Simulation summary

r2SCAN+rVV10 run on Nb(110) with a terrace F coverage of 0.8 nm⁻², etch step *NbF3 + *F → NbF4(g) (the Nb is an adatom, and takes F from the terrace), 1.23 nm² cell finished: Bader atomic charge of the reacting niobium atom in the transition-state structure = 1.27 e